At the harmonic transition-state theory on rev-vdW-DF2 level, CHN(CH)CH2CH2N(a) → CHN(CH)CH2CHN(a) + H(a) on CoSi2(110)-Co/Si (remark: this method missed its lab check on barriers) shows a log10 k_fwd (s⁻¹) at 200 °C of -0.5, a log10 k_fwd (s⁻¹) at 300 °C of 1.9, a log10 k_fwd (s⁻¹) at 400 °C of 3.5 and a log10 kb (s⁻¹ per site, unit coverages) at 300 °C of 8.9. At the harmonic transition-state theory on rev-vdW-DF2 level, surface CoH(PF3)4 splitting into CoH(PF3)3 and PF3, all adsorbed, on Co/Si-terminated CoSi(100) precovered with 5.1 CH3 per nm² (in-plane cell area 1.56 nm²) (remark: this method missed its lab check on clean surfaces' barriers; it may split as it lands; only an estimate, as no saddle converged; may be too fast, as any rise to the separated fragments isn't counted) shows a log10 k_fwd (s⁻¹) at 200 °C of -2.3, a log10 k_fwd (s⁻¹) at 300 °C of 0.1 and a log10 k_fwd (s⁻¹) at 400 °C of 1.7. At the harmonic transition-state theory on r²SCAN+rVV10//rev-vdW-DF2 level, the reaction Ru(cymene)(chd)* + O* → Ru(cymene)* + cyclo[CH(O)CH2CH2CHCHCH]* on Ru(10-15) precovered with 5.9 O per nm² (1.69 nm² cell, chd: 1,3-cyclohexadiene, cymene: p-cymene) (remark: the same calculation in rev-vdW-DF2 missed its lab check on clean surfaces' barriers; the layer rearranges into a higher form than its reference, and a lower one may exist; an adsorbate's ring lies on the surface, and has nearly left its metal; an adsorbed state may be short-lived; it may split as it lands; the barrier may be far too high, as the path may not begin at the reactant's lowest pose; the search may have missed a lower arrangement of the layer; a lower path, on which other bonds change too, may exist; an earlier saddle may be higher; may be too fast, as any rise to the separated fragments isn't counted) shows a base-10 logarithm of the per-site forward rate constant in s⁻¹ at 200 °C and unit coverages of -13.3, a base-10 logarithm of the per-site forward rate constant in s⁻¹ at 300 °C and unit coverages of -8.4 and a base-10 logarithm of the per-site forward rate constant in s⁻¹ at 400 °C and unit coverages of -4.9. At the harmonic transition-state theory on rev-vdW-DF2 level, the reaction TiCpCl3* → TiCpCl2* + Cl* on Al-terminated Al3Ti(110) precovered with 5.0 C2H5 per nm² (1.4 nm² cell) (remark: this method missed its lab check on clean surfaces' barriers; the program warned about an electronic state; the layer rearranges into a higher form than its reference, and a lower one may exist; may be too fast, as any rise to the separated fragments isn't counted) shows a log10 k_fwd (s⁻¹) at 200 °C of 5.7, a log10 k_fwd (s⁻¹) at 300 °C of 6.9, a log10 k_fwd (s⁻¹) at 400 °C of 7.8 and a log10 of the reactive sticking coefficient at 300 °C, neglecting site blocking by the layer of -6.7. According to harmonic transition-state theory on RPBE//rev-vdW-DF2, dissociation of adsorbed SiH3N(CH3)2 into SiH2N(CH3)2* and H* on Si-terminated MoSi2(112) (tetragonal phase) bearing 1.8 C6H6 per nm² (in-plane cell area 1.65 nm²) (remark: an adsorbed state may be short-lived; the barrier may be too high, as the path starts above the reactants' lowest state; may be too fast, as any rise to the separated fragments isn't counted; the reactant is unbound in this method, so this means little) has a log10 k_fwd (s⁻¹) at 200 °C of 11.3, a log10 k_fwd (s⁻¹) at 300 °C of 11.7 and a log10 k_fwd (s⁻¹) at 400 °C of 12.1. According to harmonic transition-state theory on rev-vdW-DF2, the reaction MoH2Cp2* → MoHCp2* + H* on Mo(321) precovered with 10.8 NH per nm² (in-plane cell area 1.67 nm²) (remark: this method missed its lab check on clean surfaces' barriers; a pose with a barely broken bond is lower; an adsorbed state may be short-lived; no saddle, as the path falls straight to the products; may be too fast, as any rise to the separated fragments isn't counted) has a log10 k_fwd (s⁻¹) at 200 °C of 11.3, a log10 k_fwd (s⁻¹) at 300 °C of 11.3 and a log10 k_fwd (s⁻¹) at 400 °C of 11.3. According to harmonic transition-state theory on optB88-vdW//rev-vdW-DF2, the surface reaction Rh(CH2CHCH2)3_ads → Rh(CH2CHCH2)2_ads + CH2CHCH2_ads on Rh(111) with an I precoverage of 3.8 × 10¹⁴ atoms/cm² (in-plane cell area 1.57 nm²) (remark: the same calculation in rev-vdW-DF2 missed its lab check on clean surfaces' barriers; only an estimate, as no saddle converged) has a log10 k_fwd (s⁻¹) at 200 °C of 11.4, a log10 k_fwd (s⁻¹) at 300 °C of 11.6, a log10 k_fwd (s⁻¹) at 400 °C of 11.8 and a log10 kb (s⁻¹ per site, unit coverages) at 300 °C of -4.5. According to harmonic transition-state theory on RPBE//rev-vdW-DF2, O elimination from adsorbed IrO(chd), giving Ir(chd)* and O*, on Ir(100) (chd: 1,3-cyclohexadiene) has a log10 k_fwd (s⁻¹) at 200 °C of 6.2, a log10 k_fwd (s⁻¹) at 300 °C of 7.4, a log10 k_fwd (s⁻¹) at 400 °C of 8.2 and a log10 kb (s⁻¹ per site, unit coverages) at 300 °C of 0.8. At the harmonic transition-state theory on optB88-vdW//rev-vdW-DF2 level, the reaction Ni(dmap)* + H* → Ni* + Hdmap* on Ni/Si-terminated NiSi(010) (axes b < a < c) (Hdmap: 1-dimethylamino-2-propanol, dmap: 1-dimethylamino-2-propoxide) (remark: the same calculation in rev-vdW-DF2 missed its lab check on barriers; only an estimate, as no saddle converged) shows a base-10 logarithm of the per-site forward rate constant in s⁻¹ at 200 °C and unit coverages of -6.3, a base-10 logarithm of the per-site forward rate constant in s⁻¹ at 300 °C and unit coverages of -2.8, a base-10 logarithm of the per-site forward rate constant in s⁻¹ at 400 °C and unit coverages of -0.4 and a log10 kb (s⁻¹ per site, unit coverages) at 300 °C of 11.6. According to harmonic transition-state theory on rev-vdW-DF2, the reaction HfH(cyclo[CCHCHCHCH])(Cp)* → HfH(Cp)* + cyclo[CCHCHCHCH]* on Hf/N-terminated HfN(100) (remark: this method missed its lab check on barriers; the saddle has no imaginary mode on a rigid slab) has a log10 k_fwd (s⁻¹) at 200 °C of -2.7, a log10 k_fwd (s⁻¹) at 300 °C of 0.1, a log10 k_fwd (s⁻¹) at 400 °C of 2.1 and a log10 kb (s⁻¹ per site, unit coverages) at 300 °C of 8.1. According to harmonic transition-state theory on optB88-vdW//rev-vdW-DF2, the reaction Al(CH3)2(Cp)* → Al(CH3)(Cp)* + CH3* on Al/Cu-terminated θ-CuAl2(101) (remark: the same calculation in rev-vdW-DF2 missed its lab check on barriers) has a log10 k_fwd (s⁻¹) at 200 °C of 9.8, a log10 k_fwd (s⁻¹) at 300 °C of 10.3, a log10 k_fwd (s⁻¹) at 400 °C of 10.6, a log10 kb (s⁻¹ per site, unit coverages) at 300 °C of 9.5 and a log10 of the reactive uptake coefficient per gas-surface collision at T = 300 °C of 0.0. At the harmonic transition-state theory on r²SCAN+rVV10//rev-vdW-DF2 level, SiBrCl* → SiCl* + Br* on Si-terminated ZrSi2(021) (c < a < b) (remark: the same calculation in rev-vdW-DF2 missed its lab check on barriers) shows a log10 k_fwd (s⁻¹) at 200 °C of 8.7, a log10 k_fwd (s⁻¹) at 300 °C of 9.4, a log10 k_fwd (s⁻¹) at 400 °C of 9.9 and a log10 kb (s⁻¹ per site, unit coverages) at 300 °C of 0.8. According to harmonic transition-state theory on rev-vdW-DF2, *CH2OH → *HCHO + *H on Ni2Al3(10-11) (Al-terminated) (remark: this method missed its lab check on barriers) has a log10 k_fwd (s⁻¹) at 200 °C of 8.6, a log10 k_fwd (s⁻¹) at 300 °C of 9.3, a log10 k_fwd (s⁻¹) at 400 °C of 9.8 and a log10 kb (s⁻¹ per site, unit coverages) at 300 °C of 0.8. According to harmonic transition-state theory on RPBE//rev-vdW-DF2, the reaction CH3F* → CH3* + F* on Si-terminated HfSi(210) (axes b < c < a) (remark: a structure isn't fully relaxed) has a log10 k_fwd (s⁻¹) at 200 °C of 9.3, a log10 k_fwd (s⁻¹) at 300 °C of 10.1, a log10 k_fwd (s⁻¹) at 400 °C of 10.6, a log10 kb (s⁻¹ per site, unit coverages) at 300 °C of -3.4 and a log10 of the reactive uptake coefficient per gas-surface collision at T = 300 °C of -4.0. At the harmonic transition-state theory on rev-vdW-DF2 level, the reaction CH3NH2* → CH3* + NH2* on Al-terminated NiAl(100) (remark: this method missed its lab check on barriers) shows a log10 k_fwd (s⁻¹) at 200 °C of -4.5, a log10 k_fwd (s⁻¹) at 300 °C of -1.4, a log10 k_fwd (s⁻¹) at 400 °C of 0.8, a log10 kb (s⁻¹ per site, unit coverages) at 300 °C of -16.8 and a log10 of the reactive uptake coefficient per gas-surface collision at T = 300 °C of -5.8. According to harmonic transition-state theory on optB88-vdW//rev-vdW-DF2, the reaction Sc(N(CH3)2)2* + H* → Sc(N(CH3)2)* + HN(CH3)2* on Sc/Si-terminated ScSi(010) (axes c < a < b) (remark: the same calculation in rev-vdW-DF2 missed its lab check on barriers; the saddle is only one stage's, and another may be higher; a lower minimum lies just before the saddle; DFT didn't follow the whole path) has a base-10 logarithm of the per-site forward rate constant in s⁻¹ at 200 °C and unit coverages of -3.7, a base-10 logarithm of the per-site forward rate constant in s⁻¹ at 300 °C and unit coverages of -0.5 and a base-10 logarithm of the per-site forward rate constant in s⁻¹ at 400 °C and unit coverages of 1.8.